Computed values

At the HSE06 ΔSCF on r²SCAN+rVV10 geometries level, a surface Y atom (bonded to 5 O, and to 2 O of the adsorbate; 1.1 Å below the adsorbate-free surface's top heavy atom) beside reacted hexafluoroacetylacetone (enol) (split into C5HF6O2 (on Y) and H (on O)) on clean bixbyite Y2O3(111) surface (coverage 0.52 per nm²) (remark: its lab check passed, but had no case like this; its calibration, in a metal, may not carry over; other products may be lower; less sure for a transition metal in a compound) shows a core-level Y 3d5/2 binding energy (from the vacuum level of the adsorbate-free surface, calibrated to one measured line) of 161.20 eV.
According to harmonic transition-state theory on rev-vdW-DF2, the surface reaction Al(N(CH3)2)Cl2(ads) → AlCl2(ads) + N(CH3)2(ads) on the Al termination of NiAl(100) (remark: this method missed its lab check on barriers) has a log10 of the forward rate constant in s⁻¹ (200 °C) of 5.0, a log10 of the forward rate constant in s⁻¹ (300 °C) of 6.6, a log10 of the forward rate constant in s⁻¹ (400 °C) of 7.7, a log10 of the backward rate constant in s⁻¹ (300 °C, per site at unit coverages) of 8.3 and a log10 of the reaction probability per collision from the gas (300 °C) of 0.0.
According to r²SCAN on HSE06 geometries, hafnium-site magnesium paired with hafnium-site silicon in ferroelectric orthorhombic HfO2 (charge -3, spin 1/2, about C1 symmetry, nucleus: Mg with 6 O at 2.11 to 2.27 Å, part of the defect, 3.19 Å from the atom with the most spin) (remark: the electron may be partly the host's own; the isotropic part lacks core polarization) has an isotropic ²⁵Mg hyperfine coupling a of -1.50 MHz and an axial ²⁵Mg hyperfine coupling b (A∥ = a + 2b) of -0.17 MHz.
At the ωB97M-V/C-PCM//B3LYP-D4 level, In–N bond scission in In(OH)2(H2O)-NH2, a molecular model of InN, via acidic hydrolysis with H3O⁺ in water (3 further explicit waters, etchant at 1 mol/L, hydrolysis) (remark: this method missed its lab check; the metal has fewer neighbors than in many solids, so may react far more easily than its film; the metal may hold too few waters; ωB97M-V's barriers on metals are below measured ones) shows a Gibbs energy barrier at 25 °C (largest rise from the reactants or any minimum reached first) of 64.0 kJ/mol and a log10 of the Eyring rate per bond in s⁻¹ (25 °C, 1 mol/L of etchant) of 1.6.